Simulation summary

When a-Ti₂₇.₆Nb₄.₉O₆₇.₅ is calculated with r²SCAN+rVV10 (remark: a learned potential made the glass), the material density is 4.113 g cm⁻³, the elastic modulus is 123 GPa, the mean coordination of the cations is 5.69, the average bond distance is 1.948 Å and the energy of formation ΔEf is -3.21 eV per atom. When a-La₁₇.₅Al₁₅.₇Si₅.₆O₆₁.₁ is calculated with a learned potential, the mass density ρm is 4.572 g cm⁻³, the number of atoms per unit volume is 69.00 atoms/nm³ and the average cation CN is 5.443. We ran r²SCAN+rVV10 on amorphous silver-antimony-selenium-sulfur (6 at.% Ag, 36 at.% Sb, 37 at.% Se and 21 at.% S) (remark: a learned potential made the glass) and found that its material density is 4.996 g cm⁻³, its elastic modulus is 19.7 GPa, its average bond distance is 2.609 Å and its energy of formation ΔEf is -0.181 eV per atom. We ran r²SCAN+rVV10 on amorphous Ge30S50Te20 (remark: a learned potential made the glass) and found that its material density is 3.555 g cm⁻³, its elastic modulus is 19.3 GPa, its average coordination number is 2.60, its average bond distance is 2.336 Å and its energy of formation ΔEf is -0.204 eV per atom. We ran r²SCAN+rVV10 on a-Si₂₈.₉Al₁₂.₄O₂₃.₅N₃₅.₂ (remark: a learned potential made the glass) and found that its material density is 2.922 g cm⁻³, its elastic modulus is 186 GPa, its mean coordination of the cations is 4.05, its average bond distance is 1.749 Å and its energy of formation ΔEf is -1.82 eV per atom. We ran r²SCAN+rVV10 on a-Ta₂₃Si₆.₅O₇₀.₅ (remark: a learned potential made the glass) and found that its material density is 6.436 g cm⁻³, its elastic modulus is 86.2 GPa, its mean coordination of the cations is 5.21, its average bond distance is 1.890 Å and its energy of formation ΔEf is -3.00 eV per atom. We ran r²SCAN on cobalt-iron-nickel-phosphorus metallic glass (44 at.% Co, 20 at.% Fe, 15 at.% Ni and 21 at.% P) (remark: a learned potential made the glass) and found that its material density is 7.784 g cm⁻³, its average coordination number is 11.9, its average bond distance is 2.495 Å and its energy of formation ΔEf is -0.151 eV per atom. We ran r²SCAN+rVV10 on amorphous Ge27Te73 (remark: a learned potential made the glass) and found that its material density is 5.368 g cm⁻³, its elastic modulus is 19.2 GPa, its average coordination number is 2.63, its average bond distance is 2.692 Å and its energy of formation ΔEf is 0.0715 eV per atom.